Simulation summary

DFT-HSE06 predicts that the (100) surface of Y2WO6 in P2/c (ending in half a plane of YO2 over O, from the bulk band edges) has an ionization potential of 7.7 eV.
DFT-r2SCAN gives the (210) surface of In3AlP4 in P-43m (ending in P over InAl, from the bulk band edges) an ionization potential of 5.3 eV.
DFT-HSE06 gives a (100)-oriented orthorhombic Ni4Nb2O9 surface in No. 60 (top layer Ni2O2, then O, from the bulk band edges) an ionization potential of 6.6 eV.
r²SCAN+rVV10 gives a (110)-oriented Pb1 Te2 surface in No. 205 (top layer a half-occupied layer of Pb2Te2, then Te, from the bulk band edges) an ionization potential of 4.1 eV.
DFT-HSE06 predicts that a (001)-oriented Ge1 K4 P4 S12 surface in No. 15 (top layer KS, then 2 S, from the bulk band edges) has an ionization potential of 6.0 eV.
r²SCAN+rVV10 predicts that the (100) surface of Al(OH)2I·2H2O in C2/c (ending in half a plane of H over H, from the bulk band edges) has an ionization potential of 5.9 eV.
r²SCAN+rVV10 predicts that a (310)-oriented Cu1 O5 Se2 surface in No. 15 (top layer Se (out of SeO2), then 3 O, 2 O (out of SeO2) and Cu2Se2, from the bulk band edges) has an ionization potential of 5.9 eV.
DFT-r2SCAN gives a (010)-oriented F4 Pd1 surface in No. 43 (top layer a half-occupied layer of F, then a half-occupied layer of F and Pd, from the bulk band edges) (remark: The electron affinity lies outside the usual range, so it may be wrong) an ionization potential of 10.9 eV.
DFT-HSE06 predicts that a (010)-oriented La1 O9 V3 surface in No. 11 (top layer O, then V, from the bulk band edges) has an ionization potential of 8.8 eV.
DFT-HSE06 predicts that a (10-11)-oriented Ca1 Mn2 P2 surface in No. 164 (top layer Mn, then P, from the bulk band edges) has an ionization potential of 4.1 eV.
DFT-r2SCAN gives the (010) surface of Ca2PdO4 in Pbam (ending in Ca over O, from the bulk band edges) an ionization potential of 4.5 eV.
DFT-HSE06 gives a (11-20)-oriented Ba3 O9 W2 surface in No. 167 (top layer Ba3O2, then O, from the bulk band edges) an ionization potential of 5.3 eV.
DFT-r2SCAN predicts that a (100)-oriented La1 O1 S1 surface in No. 64 (top layer a half-occupied layer of S, then La, from the bulk band edges) has an ionization potential of 5.5 eV.
DFT-HSE06 predicts that a (10-1)-oriented La2 O6 Rh1 Sr1 surface in No. 14 (top layer O, then O, O and La, from the bulk band edges) has an ionization potential of 4.8 eV.
DFT-r2SCAN predicts that a (11-26)-oriented rhombohedral Cr2S3 surface in No. 148 (top layer 3 S, then Cr, from the bulk band edges) has an ionization potential of 5.9 eV.
DFT-HSE06 predicts that a (110)-oriented Cl4 Zr1 surface in No. 13 (top layer Cl, then Cl, from the bulk band edges) has an ionization potential of 8.9 eV.
DFT-HSE06 gives a (132)-oriented Be1 Cd4 Se5 surface in No. 82 (top layer Se, then Cd4BeSe3, from the bulk band edges) an ionization potential of 6.3 eV.
DFT-HSE06 gives a (100)-oriented Ba2 Ga2 O7 Si1 surface in No. 4 (top layer a half-occupied layer of Ba, then O, from the bulk band edges) an ionization potential of 3.6 eV.
r²SCAN+rVV10 gives a (11-20)-oriented Al1 Sb1 Te1 Zn1 surface in No. 160 (top layer Al1 Sb1 Te1 Zn1, then Al1 Sb1 Te1 Zn1, from the bulk band edges) an ionization potential of 5.2 eV.
r²SCAN+rVV10 gives the (122) surface of C6H4CuN5 in P-1 (ending in CuN over N, from the bulk band edges) an ionization potential of 4.7 eV.
r²SCAN+rVV10 gives a (010)-oriented ordered Mg0.25Hg0.75Te surface in No. 31 (top layer MgHgTe2, then Hg2Te2, from the bulk band edges) an ionization potential of 5.2 eV.
DFT-HSE06 gives a (100)-oriented Ba2 Sb2 Sr1 surface in No. 14 (top layer Sr, then Sb, from the bulk band edges) an ionization potential of 3.8 eV.
DFT-HSE06 predicts that a (001)-oriented Cs1 Te3 Tm1 Zn1 surface in No. 63 (top layer a half-occupied layer of CsZnTe, then Te, from the bulk band edges) (remark: 4f levels left out) has an ionization potential of 4.7 eV.
r²SCAN+rVV10 gives a (101)-oriented Ag1 In1 S1 Te1 surface in No. 24 (top layer Ag, then S, from the bulk band edges) an ionization potential of 5.6 eV.